First-principles data

- V3Te2 [I4/mmm], sheet, 2 layers: HSE06+D3(BJ) density of states within about 0.2 eV of the Fermi level 0.537 states/eV per atom
- GaZn₂LiSe₄ [No. 121], Sn incorporated on the Ga sublattice, site fraction 1/4: r2SCAN lattice constant a 5.749 Å, lattice constant c 11.34 Å, mean distance from the doped site to its 4 nearest neighbours 2.697 Å, change in volume per atom 2.260 %
- ordered Sn₀.₀₆₂₅Si₀.₉₃₇₅ [No. 8], neutral vacancy on the Si sublattice (site 11 of 15), 48-atom supercell: SCAN (remark: doubtful: the moment doesn't fit the electron count, so bands are partly filled on this k-mesh) net spin moment of the cell 0.625 μB, largest spin moment on one atom 0.113 μB
- VNbP [No. 157], W incorporated on the vanadium sublattice, site fraction 1/9: PBEsol density of states within about 0.4 eV of the Fermi level 0.551 states/eV per atom